Task: estimate the hybrid DFT (HSE06) result for Cs₂Ca₂SbBi (P4mm).
Answer: m_e* 0.19 m_0

Q: What does DFT (PBEsol) give for Y₂PTe (R3̄m)?
A: The mean density of states in a window of roughly ±0.2 eV centred on E_F is 0.362 states/eV per atom, the average v_F is 6.118 10⁵ m/s, the shear modulus (VRH average) is 49.70 GPa, the Young's modulus E in the Hill approximation is 123.2 GPa, the elastic constant C11 is 142.4 GPa and the elastic constant C12 is 38.01 GPa.